Simulation summary

Pt$_{3}$Fe (space group P4/mmm), substitutional chromium on the platinum site (site 2 of 2), 1 in every 24 substituted; r2SCAN; maximum site-projected spin moment 3.611 μB
NaCoNi2O6 (space group C2/m), (010) surface, 12.5 Å film; HSE12s; maximum site-projected spin moment 1.171 μB
ScAlO3 perovskite (space group Pnma), Hf substituting for Al, 1 in 8; optB88-vdW (remark: doubtful: differences from other cells or methods may come from unequal k-meshes, smearings or other settings); maximum site-projected spin moment 0.247 μB
vanadium(IV) oxyfluoride (space group Imm2), two-dimensional (2D) nanosheet, 3-layer stack; BEEF-vdW; maximum site-projected spin moment 1.043 μB
NiCo$_{2}$Rb$_{2}$S$_{4}$ (space group Fmmm); vdW-DF2; maximum site-projected spin moment 0.896 μB
NbFrOBr$_{4}$ (space group C2), neutral bromine vacancy (site 1 of 2), supercell size: 35 atoms; RS-DDH (remark: doubtful: the result may have an error that comes from the set-up or the analysis); maximum site-projected spin moment 0.432 μB
Fe2Pt3Ni3 (space group F222), neutral Pt vacancy (next to 4 Fe, 6 Ni and 2 Pt), 32-atom cell; HSEsol; maximum site-projected spin moment 3.669 μB
PbMnTeO$_{6}$(11$\bar{2}$0) slab (space group P312), d$_{slab}$ = 5.1 Å; r2SCAN+rVV10 (remark: not the ground state; doubtful: the result may have an error that comes from the set-up or the analysis); maximum site-projected spin moment 2.371 μB
MnBa$_{2}$O$_{3}$ (space group C2/c); r2SCAN+rVV10 (remark: not the ground state); maximum site-projected spin moment 3.989 μB
manganese tetraboride(0 1 0) slab (space group Pnnm), d$_{slab}$ = 10.7 Å; PBEsol; maximum site-projected spin moment 0.474 μB
CuAuCo$_{2}$N (space group P4/mmm); HSE06; maximum site-projected spin moment 1.829 μB
UPS (space group P4/nmm); HSE12; maximum site-projected spin moment 1.852 μB; vs measured: ordered moment 1.6 μB (ZrSiS type, for U)
Li6CuB4O10 (space group P1), neutral O vacancy (site 8 of 10), 42-atom cell; r2SCAN; maximum site-projected spin moment 0.677 μB
Cu$_{2}$MnRb$_{2}$Te$_{4}$, (110)-oriented film, thickness ≈ 8 Å, indices referred to the ordered cell; PBEsol; maximum site-projected spin moment 3.169 μB
V2HfMoO8 (space group Cmm2); HSE06; maximum site-projected spin moment 1.424 μB
RuLaBa$_{2}$S$_{2}$O$_{4}$ (space group I4/mmm); r2SCAN+D3(BJ)-ATM (remark: not the ground state); maximum site-projected spin moment 1.692 μB
Ge4HfSnO8 (space group P2/m), neutral Ge vacancy (site 2 of 2), 42-atom cell; EV93 (remark: doubtful: the result may have an error that comes from the set-up or the analysis); maximum site-projected spin moment 0.250 μB
CaSr$_{5}$O$_{6}$ (space group C2/m), substitutional phosphorus on the oxygen site (site 2 of 2), 1 in every 24 substituted; PBEsol (remark: doubtful: two programs disagree under PBEsol); maximum site-projected spin moment 0.520 μB
CoMgF$_{4}$ (space group Cmmm), substitutional oxygen on the fluorine site (next to 1 Co and 2 Mg), 6.25% O doping, +1% biaxial strain in the (001) plane ({001} in the parent tetragonal cell); HSE06 (remark: doubtful: the result may have an error that comes from the set-up or the analysis); maximum site-projected spin moment 2.874 μB
CrTi2NbN4 (space group R3m), neutral N interstitial, 32-atom cell; HISS; maximum site-projected spin moment 2.501 μB
VRbP$_{2}$S$_{7}$ (space group C2); TM; maximum site-projected spin moment 1.763 μB
NbMnLaBaO$_{6}$ (space group P1); AM05 (remark: not the ground state); maximum site-projected spin moment 4.362 μB
silicon(IV) oxide (space group I$\bar{4}$2d), substitutional iron on the silicon site, 25% Fe-doped; r2SCAN (remark: doubtful: the cells may differ in a second way, such as a distortion that only some of them made, so their differences needn't come from the stated change); maximum site-projected spin moment 3.245 μB
CrCs$_{4}$Te$_{4}$(1 1 0) slab (space group I$\bar{4}$2m), d$_{slab}$ = 10.6 Å; BEEF-vdW; maximum site-projected spin moment 2.394 μB